First-principles data

compound	system	method	remark	¹⁷O quadrupolar coupling constant C_Q [MHz]	asymmetry parameter η of the electric field gradient tensor
amorphous InGaZnO4 of low density (5.53 g/cm³)	O atom (bonded to 1 In and 2 Ga; 2.86 Å from the defect) at interstitial H (charge +1; as a hydroxyl; nearest metals Ga at 2.4 Å, Ga at 2.5 Å, In at 2.7 Å, Ga at 2.8 Å and In at 3.5 Å)	r2SCAN meta-GGA	such values missed their lab check; a learned potential made the glass	5.44	0.53